First-principles data

| compound | method | shortest bond from adsorbate Al to surface Ni [Å] | shortest bond from adsorbate Al to surface Al [Å] | shortest bond from adsorbate Cl to surface Al [Å] | longest Al-C bond length within the adsorbate [Å] | Al-Cl bond length within the adsorbate [Å] |
|---|---|---|---|---|---|---|
| Al(CH$_{3}$)$_{2}$Cl adsorbed on NiAl(110) exposing both Al and Ni atoms | rev-vdW-DF2 | 2.50 | 3.10 | 2.37 | 1.99 | 2.38 |